{"compound": "monoclinic ZnCdMg₂S₄", "space_group": "Cm", "system": "R3m atomic arrangement", "method": "r²SCAN0", "computed band gap [eV]": 4.05}
{"compound": "monoclinic ZnCdPb₂Se₄", "space_group": "Pm", "method": "GLLB-SC", "computed band gap [eV]": 2.30}
{"compound": "Fe5Al3", "space_group": "Cmmm", "system": "-0.75% uniaxial strain along [001]", "method": "r²SCAN", "remark": "doubtful: it relaxed to a cell whose proportions differ from the given one's by over 8%", "net magnetization [Bohr magnetons per atom]": 1.49}
{"compound": "AgAu3Al4O8", "space_group": "R-3m", "method": "SevenNet-0 (machine-learned potential)", "lowest optical phonon frequency at Γ (imaginary shown as negative) [cm⁻¹]": 60.16}